First-principles data

Crystal; System; Method; Remark; Result
β-Si3N4(0001) with NH2 and NH coverages of 6.0 and 6.0 nm⁻²; etch step (*N)2(*NH)Si(OH) + H2O(g) → (*N)2Si(OH)2···*NH2 (H2O adding across the Si-N back bond (to *NH), with a neighbouring group of the surface as the proton's relay), 1.50 nm² supercell; r²SCAN+rVV10; -; "zero-point correction to the activation barrier (from the adsorbed state) 0.01 eV; zero-point correction to the transition-state energy (relative to the separated reactants) 0.09 eV; zero-point correction to the adsorption energy before reaction 0.08 eV; zero-point correction to the reaction energy (from the separated reactants to the product) 0.16 eV"
low-cristobalite SiO2(101) carrying 4.9 single silanol (≡Si–OH) sites per nm²; "etch step (*O)2SiF2 + HCOOH(g) → (*O)SiF2(OCHO) + *OH (HCOOH breaking the Si-O back bond; once the site has reacted with 1 HF), 1.63 nm² supercell"; r²SCAN+rVV10; -; "zero-point correction to the activation barrier (from the adsorbed state) -0.01 eV; zero-point correction to the transition-state energy (relative to the separated reactants) 0.04 eV; zero-point correction to the adsorption energy before reaction 0.04 eV; zero-point correction to the reaction energy (from the separated reactants to the product) 0.04 eV"
clean (2×2)-reconstructed AlN(0001) with aluminum adatoms; "reaction GeH4(g) → GeH3* + H* (dissociative adsorption; GeH3 goes to the Al rest atom and H to the Al adatom) at an adatom and the nearest rest atom (bare Al and bare Al), surface cell area 1.00 nm²"; r²SCAN+rVV10; -; "zero-point correction to the activation barrier (from the adsorbed state) -0.04 eV; zero-point correction to the transition-state energy (relative to the separated reactants) -0.02 eV; zero-point correction to the adsorption energy before reaction 0.03 eV"
2×1-reconstructed Si0.5Ge0.5(100) surface, one F per dimer atom; etch step F2(g) → F (on its neighbour Si and a further Si) + F (on its neighbour Si), with the surface's Si-Si parted (the first reaction of F2 near the Ge-Si dimer bond of (*Si)2(*SiF)GeF), site with one Ge atom initially bonded to one F (1.74 Å) and three Si (2.40, 2.41, 2.46 Å), 1.22 nm² surface cell; r²SCAN+rVV10; "one random arrangement of the alloy; the saddle may be that of another motion"; "zero-point correction to the activation barrier (from the adsorbed state) -0.02 eV; zero-point correction to the transition-state energy (relative to the separated reactants) 0.01 eV"
4H-SiC(000-1), otherwise H-terminated; reaction SiH3Cl(g) → SiH3* + Cl* (dissociative adsorption) at two neighbouring top atoms (bare C and bare C), surface cell area 0.98 nm²; r²SCAN+rVV10; its electronic state is in doubt; "zero-point correction to the activation barrier (from the adsorbed state) -0.05 eV; zero-point correction to the transition-state energy (relative to the separated reactants) -0.03 eV"
clean (0001) facet of α-phase Al2O3; "reaction HfCl3* → HfCl2* + Cl* (further dissociation; following HfCl4 → HfCl3* + Cl*; the grafted Hf is bonded to three O of the surface), surface cell area 1.37 nm²"; r²SCAN+rVV10; -; zero-point correction to the activation barrier (from the start of the path) -0.04 eV
Ru(0001) with O adatoms occupying one in four hcp hollows in a (2×2) array; reaction AlMe3 → AlMe2* + Me* (dissociative adsorption), surface cell area 1.01 nm²; r²SCAN+rVV10; the saddle covers only a later part of the step; "zero-point correction to the activation barrier (from the start of the path) -0.01 eV; zero-point correction to the transition-state energy (relative to the separated reactants) 0.07 eV"
bare silicon (001) wafer surface, 2×1 reconstructed; reaction PH3(g) → PH2* + H* (dissociative adsorption) at the two atoms of one dimer (bare Si and bare Si), surface cell area 2.36 nm²; r²SCAN+rVV10; -; "zero-point correction to the activation barrier (from the adsorbed state) -0.10 eV; zero-point correction to the transition-state energy (relative to the separated reactants) 0.00 eV; zero-point correction to the adsorption energy before reaction 0.10 eV; zero-point correction to the reaction energy (from the separated reactants to the product) 0.06 eV"
α-AlF3(01-12), six-coordinated site; ligand transfer F* + AlCl(CH3)2 → Cl* + AlF(CH3)2, which hands Cl to a top Al atom (originally bonded to 6 F), surface unit cell of 1.92 nm²; r²SCAN+rVV10; -; "zero-point correction to the activation barrier (from the adsorbed state) -0.01 eV; zero-point correction to the transition-state energy (relative to the separated reactants) 0.05 eV; zero-point correction to the adsorption energy before reaction 0.06 eV; zero-point correction to the reaction energy (from the separated reactants to the separated products) -0.01 eV"
Cu(111) with 1.1 I/nm² on the terrace; etch step *Cu + *I → CuI(g) (the Cu is an adatom, and takes I from the terrace), surface unit cell of 0.88 nm²; r²SCAN+rVV10; -; "zero-point correction to the activation barrier -0.01 eV; zero-point correction to the reaction energy (to the separated products) -0.02 eV"
H-covered GaN(000-1); "reaction Ga(CH3)3(g) + H* → Ga(CH3)2* + CH4(g) (exchange with a surface group; the molecule's C atom bonds to the surface group's H atom, and the rest of the molecule stays on the surface) at a surface N atom, H on three top atoms in four, 1.05 nm² cell"; r²SCAN+rVV10; -; "zero-point correction to the activation barrier (from the adsorbed state) -0.15 eV; zero-point correction to the transition-state energy (relative to the separated reactants) -0.07 eV; zero-point correction to the adsorption energy before reaction 0.08 eV; zero-point correction to the reaction energy (from the separated reactants to the separated products) 0.00 eV"
amorphous HfO2 with 6.7 OH/nm²; reaction O-H* + AlCl3 → O-AlCl2* + HCl (first ligand exchange), surface cell area 1.19 nm²; r²SCAN+rVV10; "a more strongly bound state lies off this path; one patch of a glass that a learned potential made"; "zero-point correction to the activation barrier (from the adsorbed state) -0.07 eV; zero-point correction to the adsorption energy before reaction 0.04 eV"